{"formula": "CaTi4O8", "sg": "R-3m", "xc": "DFT (PBE)", "formation enthalpy [eV atom⁻¹]": -2.98}